DFT results

r²SCAN predicts that MnNi5 (P-62m) has an enthalpy of formation of -0.08 eV/atom.